Calculations on wurtzite magnesium telluride (+2.4% biaxial strain in the (0001) plane, other dimensions held) with PBEsol yield a mean distance to the nearest neighbour of 2.827 Å, a shortest distance from Mg to its first shell of neighbours of 2.827 Å and a longest distance from Mg to its first shell of neighbours of 2.837 Å. Calculations on an isolated sheet of HfSeTe (+2.4% biaxial strain in its plane) with PBE yield a mean distance to the nearest neighbour of 2.774 Å, a height between the outermost atoms of 3.605 Å, a shortest distance from Hf to its first shell of neighbours of 2.707 Å and a longest distance from Hf to its first shell of neighbours of 2.915 Å. With PBEsol, we obtain for orthorhombic Nb2TiVO8 (space group Pmmm, #47) (+3% biaxial strain in the (001) plane, other dimensions held) a mean distance to the nearest neighbour of 2.019 Å, a shortest distance from Ti to its first shell of neighbours of 2.036 Å and a longest distance from Ti to its first shell of neighbours of 2.044 Å. Calculations on orthorhombic AuAlSe2 (space group Pmn21, #31) (+2.4% uniaxial strain along [100], other dimensions held) with PBE+D3(BJ) yield a mean distance to the nearest neighbour of 2.463 Å, a shortest distance from Se to its first shell of neighbours of 2.389 Å and a longest distance from Se to its first shell of neighbours of 2.612 Å. Calculations on rhombohedral GaFeO3 (space group R-3, #148) (-4.5% uniaxial strain along [1-100], other dimensions held) with PBEsol yield a mean distance to the nearest neighbour of 1.898 Å, a shortest distance from Ga to its first shell of neighbours of 1.896 Å and a longest distance from Ga to its first shell of neighbours of 2.059 Å. With PBE, we obtain for orthorhombic Hf3GeO8 (space group Pmm2, #25) (on the lattice of Hf3ZrO8) a mean distance to the nearest neighbour of 1.976 Å and a mean distance from the Ge site to its 4 nearest neighbours of 1.927 Å. Calculations on fluorite-type titanium hydride (+2.4% uniaxial strain along [111], other dimensions held) with r2SCAN yield a mean distance to the nearest neighbour of 1.920 Å, a shortest distance from Ti to its first shell of neighbours of 1.920 Å and a longest distance from Ti to its first shell of neighbours of 1.940 Å. With r2SCAN, we obtain for monoclinic ordered Hf0.5Zr0.5O2 (space group Pc, #7) (+1.6% biaxial strain in the (001) plane, other dimensions held) a mean distance to the nearest neighbour of 2.076 Å, a shortest distance from Zr to its first shell of neighbours of 2.053 Å and a longest distance from Zr to its first shell of neighbours of 2.311 Å. Calculations on rhombohedral aluminum phosphide (space group R-3m, #166) (on the lattice of GaP) with PBE yield a mean distance to the nearest neighbour of 2.305 Å and a mean distance from the Al site to its 4 nearest neighbours of 2.431 Å. With PBE, we obtain for trigonal ordered Cd0.5Hg0.5Te (space group P3m1, #156) (+2.4% uniaxial strain along [1-100], other dimensions held) a mean distance to the nearest neighbour of 2.894 Å, a shortest distance from Te to its first shell of neighbours of 2.891 Å and a longest distance from Te to its first shell of neighbours of 2.911 Å. Calculations on monoclinic Os3NiSb3As5 (space group Pm, #6) (on the lattice of Fe3NiSb3As5) with PBE yield a mean distance to the nearest neighbour of 2.432 Å and a mean distance from the Os site to its 6 nearest neighbours of 2.504 Å. With PBEsol, we obtain for orthorhombic ordered W0.5Mo0.5C (space group Pmm2, #25) (+3.38% shear strain between [100] and [010]) a mean distance to the nearest neighbour of 2.157 Å, a shortest distance from Mo to its first shell of neighbours of 2.158 Å and a longest distance from Mo to its first shell of neighbours of 2.221 Å.